Computed values

Q: What does SCAN give for WSTe (P-6m2) (P3m1 ordering, 30% unlike pairs) (remark: doubtful: it includes the strain energy of another functional's geometry)?
A: The energy relative to the P-3m1 order with 10% unlike pairs is 3.099 meV/atom.